Simulation summary

At the RPBE ΔSCF on r²SCAN+rVV10 geometries level, a surface Ir atom (bonded to 9 Ir, and to S of the adsorbate; 0.1 Å above the adsorbate-free surface's top heavy atom) beside intact adsorbed BuSH on bare Ir(111) (coverage 0.98 per nm²) (remark: its lab check passed, but had no case like this) shows an Ir 4f7/2 binding energy (referenced to the Fermi level, calibrated to one measured line) of 60.67 eV and an Ir 4f7/2 core-level shift with respect to the substrate line of -0.13 eV.